an isolated pair of neutral P and Sb atoms (lowest electronic state found, classical scattering by the repulsive part of the potential, by centre-of-mass energy) was studied in scalar-relativistic LDA (remark: not checked against measurements), where its transport cross section at 100 eV equals 4.10 Å², its transport cross section at 300 eV equals 2.45 Å² and its transport cross section at 1000 eV equals 1.28 Å². Within PBEsol on rescaled r2SCAN geometries, a freestanding 1.18-nm-thick (111)-oriented thin film of Mo (Im-3m, #229) (13-atomic-layer-thick film) is found to have a DOS at EF of 0.657 states/(eV atom). Within B3LYP-D4/C-PCM with no outer waters, the aqueous species Fe(C3H3O4)(H2O)5²⁺ (octahedral, sextet, ligand bound by 1 carboxyl O, protonated at carboxyl O; ligand, in any protonation state: malonate) is found to have an O–H bond length of the H with the most positive partial charge of 0.973 Å, a zero point energy EZP of 502.3 kJ mol⁻¹ and a number of atoms directly bonded to the iron atom of 6. Within transition-state theory on r2SCAN+rVV10, the etch step NF3(g) → F (on 1 Ti) + NF2 (on 1 Ti) (NF3 breaking its N-F bond) on bare TiC(100) (1.21 nm² cell) (remark: not checked against measurements; a structure isn't fully relaxed; the path was followed in a higher electronic state) is found to have a log10(rate/s⁻¹) per free site, from the gas at 1 Torr and 250 °C of 4.2, a log10(rate/s⁻¹) per free site, from the gas at 1 Torr and 600 °C of 3.9, a log10 k (k in s⁻¹) at 25 °C, starting from the adsorbed state of 9.9, a log10 k (k in s⁻¹) at 250 °C, starting from the adsorbed state of 11.5 and a log10 k (k in s⁻¹) at 600 °C, starting from the adsorbed state of 12.3. A Vac_Al center in Zr4Al3 (P6/mmm, #191) was studied in RPBE + transition-state theory with r2SCAN vibrations (remark: the same calculation in r2SCAN missed its lab check on diffusion in compounds; a lower path may exist), where its log₁₀ of the defect's own diffusivity parallel to c (cm²/s, not multiplied by defect concentration) at 300 °C equals -52.3. Within transition-state theory on rev-vdW-DF2 on r2SCAN+rVV10 geometries, one triplet O2 molecule in amorphous SiO2 (densified) (remark: not checked against measurements; the glass is a bond-switching model; the search can miss sites where the gas takes an electron or reacts; uncertain by an order of magnitude or more; a real film may be far more permeable; in some cells a lower path may be missing) is found to have a log10 permeability in mol/(m s Pa) at 25 °C (dilute-gas limit, median of 5 cells) of -44.5, a log10 permeability in mol/(m s Pa) at 200 °C (dilute-gas limit, median of 5 cells) of -33.9, a log10 permeability in mol/(m s Pa) at 400 °C (dilute-gas limit, median of 5 cells) of -28.4 and a log10 permeability in mol/(m s Pa) at 900 °C (dilute-gas limit, median of 5 cells) of -22.8. Within DFT-r2SCAN, a Ga_Al center in L12 Al3Sc (Pm-3m, #221) (remark: not checked against measurements) is found to have a relaxation volume ΔV_rel of -0.8 Å^3, a (dE_f/dε_∥)_min over orientations, (001) biaxial strain, tension positive of 7 meV/%, an upper bound over defect orientations of the formation energy change per unit tensile biaxial strain in the (001) plane of 10 meV/%, a lowest slope of formation energy vs. tensile strain among defect orientations, uniaxial stress along [100] of 2 meV/% and a dE_f/dε for uniaxial stress ∥ [100] (ε > 0 in tension, max. over orientations) of 4 meV/%. a free-standing (001) slab of polar orthorhombic (Pca21) Hf0.5Zr0.5O2 with 8 cation layers (polar axis: c, cation order: alternating Hf/Zr planes, in-plane lattice: relaxed, areas: as cut, adsorbates: none, face labels: by as-cut polarization) was studied in one-shot HSE06 on r2SCAN+rVV10 orbitals and geometries (remark: not checked against measurements; the film left that phase as it relaxed, and what it became depends on the search), where its surface excess energy per unit area relative to the parent crystal, averaged over both sides equals 0.846 J/m² and its energy with respect to the bulk monoclinic (P21/c) phase equals 241.3 meV per cation.